Calculated properties

When NaKAsH (No. 156) (on the lattice of KNaPH) is calculated with vdW-DF2, the lowest ω_opt(Γ) (< 0 if imaginary) is 68.39 1/cm.
When Cd3Zn2SeSTe3 (Cm) is calculated with PET-MAD-S 1.6 (machine-learned potential), the lowest ω_opt(Γ) (< 0 if imaginary) is 33.79 1/cm.
We ran PET-OMat-S (machine-learned potential) on W4Al3 (I4/mmm) and found that its lowest ω_opt(Γ) (< 0 if imaginary) is 82.04 1/cm.
We ran vdW-DF2 on ZnAu2SiS4 (No. 121) and found that its lowest ω_opt(Γ) (< 0 if imaginary) is -69.03 1/cm.
We ran rVV10 on Mo2SSeTe2 (No. 160) (-1.2% biaxial strain in the (0001) plane) and found that its lowest ω_opt(Γ) (< 0 if imaginary) is 25.18 1/cm.
When Au4Hf (No. 87) is calculated with MACE-MPA-0 (machine-learned potential), the lowest ω_opt(Γ) (< 0 if imaginary) is 64.10 1/cm.
When alpha-ThSi2-type LaGe2 (+0.5% uniaxial strain along [001]) is calculated with PET-MAD-S 1.6 (machine-learned potential), the lowest ω_opt(Γ) (< 0 if imaginary) is -26.39 1/cm.
When AuGeAs (No. 160) is calculated with PET-MAD-S 1.6+D3(BJ) (machine-learned potential), the lowest ω_opt(Γ) (< 0 if imaginary) is 75.41 1/cm.
We ran GGA-PBEsol on MnCo2Ga3 (P4/mmm) (-1.2% biaxial strain in the (110) plane) and found that its lowest ω_opt(Γ) (< 0 if imaginary) is 113.7 1/cm.
We ran r²SCAN on ZnCd2MgTe4 (No. 111) and found that its lowest ω_opt(Γ) (< 0 if imaginary) is 36.97 1/cm, its direction-averaged lattice contribution to the thermal conductivity at 300 K is 5.867 W m-1 K-1, its κL (⊥ c, 300 K) is 6.098 W m-1 K-1, its lattice contribution to the c-axis thermal conductivity at 300 K is 5.405 W m-1 K-1 and its mean phonon thermal conductivity κph at 300 K, excluding phonon-isotope scattering is 6.000 W m-1 K-1.
When GeH3Cl (No. 36) (at 4.5 GPa) is calculated with r2SCAN+D3(BJ), the lowest ω_opt(Γ) (< 0 if imaginary) is 63.40 1/cm.
When FeVF6 (No. 148) is calculated with HSE, the lowest ω_opt(Γ) (< 0 if imaginary) is 84.42 1/cm.
We ran GGA-PBEsol on GaBiF6 (No. 148) (+1% biaxial strain in the (11-20) plane, other dimensions held) and found that its lowest ω_opt(Γ) (< 0 if imaginary) is 93.91 1/cm.
We ran HSE12s on ZrY2N3 (No. 164) (at 16 GPa) and found that its lowest ω_opt(Γ) (< 0 if imaginary) is 156.7 1/cm.
We ran PET-OMat-S (machine-learned potential) on KN3 (R-3m) and found that its lowest ω_opt(Γ) (< 0 if imaginary) is 120.5 1/cm.
When Ga4PSb3 (No. 156) is calculated with GGA-PBEsol, the lowest ω_opt(Γ) (< 0 if imaginary) is 36.38 1/cm.